Calculated properties

formula	system	method	remark	segregation energy from a substitutional site in bulk MoSi2 (negative if bound) (most stable site) [eV]
silicon substituted for molybdenum at the (103)[010] symmetrical tilt grain boundary in C11b-structured MoSi₂	antisite atoms at a planar density of 1 per 0.99 nm²	r2SCAN	not checked against measurements	-1.28